{"formula": "LaScNi4", "sg": "F-43m", "xc": "r²SCAN", "mean net atomic charge of La from Bader analysis [e]": 1.08, "mean net atomic charge of Sc from Bader analysis [e]": 1.48, "mean net atomic charge of Ni from Bader analysis [e]": -0.64}
{"formula": "CuAgSb", "sg": "I4/mmm", "xc": "r²SCAN", "ε_1 at 633 nm": -3.7, "absorptive part ε_2 of the complex permittivity for 633 nm light": 16}